[r²SCAN] rhombohedral LiNbO3 [R3c, no. 161], Li-site La (La_Li) (remark: this charge state isn't settled): distance from the La atom to its nearest neighbour, O (charge +1) = 2.27 Å, displacement of the La atom from the lattice site (charge +1) = 0.49 Å